| compound | system | method | Hirshfeld charge on the Rh atom [e] | Hirshfeld charge on the N,N'-diisopropylacetamidinato ligand [e] | Hirshfeld charge on the ethylene ligand [e] | Hirshfeld spin population on the Rh atom | Hirshfeld spin population on the N,N'-diisopropylacetamidinato ligand | Hirshfeld spin population on the ethylene ligand |
|---|---|---|---|---|---|---|---|---|
| gaseous Rh(iPr-amd)(C2H4)⁺ | doublet, cation of: (N,N'-diisopropylacetamidinato)(ethylene)rhodium | ωB97X-D3(BJ) | 0.47 | 0.43 | 0.10 | 0.60 | 0.40 | -0.01 |